First-principles data

tetragonal aluminium thiophosphate (space group I-4) (+1% biaxial strain in the (001) plane) was studied in LDA, where its strain energy per atom equals 0.270 meV per atom and its mean in-plane stress (negative in compression) equals 0.204 GPa.